1. gaseous AsCl2(NHtBu), name: (tert-butylamino)dichloroarsine: binary-encounter-Bethe (BEB) theory on Hartree-Fock orbitals with an ωB97M-V threshold (remark: not checked against measurements) electron-impact ionization rate coefficient (Maxwellian electrons, kT = 2 eV) 4.1e-16 m³/s, electron-impact ionization rate coefficient (Maxwellian electrons, kT = 3 eV) 3.7e-15 m³/s, electron-impact ionization rate coefficient (Maxwellian electrons, kT = 5 eV) 2.6e-14 m³/s, electron-impact ionization rate coefficient (Maxwellian electrons, kT = 10 eV) 1.4e-13 m³/s
2. gaseous BiBr3, name: bismuth tribromide: binary-encounter-Bethe (BEB) theory on Hartree-Fock orbitals with an ωB97M-V threshold (remark: not checked against measurements) electron-impact ionization rate coefficient (Maxwellian electrons, kT = 2 eV) 4.9e-16 m³/s, electron-impact ionization rate coefficient (Maxwellian electrons, kT = 3 eV) 4.3e-15 m³/s, electron-impact ionization rate coefficient (Maxwellian electrons, kT = 5 eV) 2.7e-14 m³/s, electron-impact ionization rate coefficient (Maxwellian electrons, kT = 10 eV) 1.3e-13 m³/s
3. gaseous LaCl2(SH), name: dichloro(sulfanyl)lanthanum: binary-encounter-Bethe (BEB) theory on Hartree-Fock orbitals with an ωB97M-V threshold (remark: not checked against measurements; Hartree-Fock's electronic state may differ from DFT's) electron-impact ionization rate coefficient (Maxwellian electrons, kT = 2 eV) 4.5e-16 m³/s, electron-impact ionization rate coefficient (Maxwellian electrons, kT = 3 eV) 3.8e-15 m³/s, electron-impact ionization rate coefficient (Maxwellian electrons, kT = 5 eV) 2.4e-14 m³/s, electron-impact ionization rate coefficient (Maxwellian electrons, kT = 10 eV) 1.2e-13 m³/s
4. gaseous GaMe2(SiCl3), name: dimethyl(trichlorosilyl)gallium: binary-encounter-Bethe (BEB) theory on Hartree-Fock orbitals with an ωB97M-V threshold (remark: not checked against measurements) electron-impact ionization rate coefficient (Maxwellian electrons, kT = 2 eV) 4e-16 m³/s, electron-impact ionization rate coefficient (Maxwellian electrons, kT = 3 eV) 3.5e-15 m³/s, electron-impact ionization rate coefficient (Maxwellian electrons, kT = 5 eV) 2.5e-14 m³/s, electron-impact ionization rate coefficient (Maxwellian electrons, kT = 10 eV) 1.4e-13 m³/s
5. gaseous SeCl(NCO), name: chloro(isocyanato)selenium: binary-encounter-Bethe (BEB) theory on Hartree-Fock orbitals with an ωB97M-V threshold (remark: not checked against measurements) electron-impact ionization rate coefficient (Maxwellian electrons, kT = 2 eV) 2.8e-16 m³/s, electron-impact ionization rate coefficient (Maxwellian electrons, kT = 3 eV) 2.1e-15 m³/s, electron-impact ionization rate coefficient (Maxwellian electrons, kT = 5 eV) 1.3e-14 m³/s, electron-impact ionization rate coefficient (Maxwellian electrons, kT = 10 eV) 6.9e-14 m³/s
6. gaseous Ir(allyl)(CO)2, name: (allyl)dicarbonyliridium: binary-encounter-Bethe (BEB) theory on Hartree-Fock orbitals with an ωB97M-V threshold (remark: not checked against measurements; Hartree-Fock's electronic state may differ from DFT's) electron-impact ionization rate coefficient (Maxwellian electrons, kT = 2 eV) 6.6e-16 m³/s, electron-impact ionization rate coefficient (Maxwellian electrons, kT = 3 eV) 4.4e-15 m³/s, electron-impact ionization rate coefficient (Maxwellian electrons, kT = 5 eV) 2.5e-14 m³/s, electron-impact ionization rate coefficient (Maxwellian electrons, kT = 10 eV) 1.2e-13 m³/s
7. gaseous Mg(NH2), name: amidomagnesium: binary-encounter-Bethe (BEB) theory on Hartree-Fock orbitals with an ωB97M-V threshold (remark: not checked against measurements) electron-impact ionization rate coefficient (Maxwellian electrons, kT = 2 eV) 1.1e-15 m³/s, electron-impact ionization rate coefficient (Maxwellian electrons, kT = 3 eV) 4.9e-15 m³/s, electron-impact ionization rate coefficient (Maxwellian electrons, kT = 5 eV) 1.9e-14 m³/s, electron-impact ionization rate coefficient (Maxwellian electrons, kT = 10 eV) 6.7e-14 m³/s
8. gaseous Ta(NtBu)(NMe2)2, name: (tert-butylimido)bis(dimethylamido)tantalum: binary-encounter-Bethe (BEB) theory on Hartree-Fock orbitals with an ωB97M-V threshold (remark: not checked against measurements; Hartree-Fock's electronic state may differ from DFT's) electron-impact ionization rate coefficient (Maxwellian electrons, kT = 2 eV) 1.5e-15 m³/s, electron-impact ionization rate coefficient (Maxwellian electrons, kT = 3 eV) 8.7e-15 m³/s, electron-impact ionization rate coefficient (Maxwellian electrons, kT = 5 eV) 4.8e-14 m³/s, electron-impact ionization rate coefficient (Maxwellian electrons, kT = 10 eV) 2.3e-13 m³/s